Simulation summary

PBEsol gives Zn₂Co₂Ge in P3̄m1, No. 164 a resistivity at 300 K of 14 μΩ cm.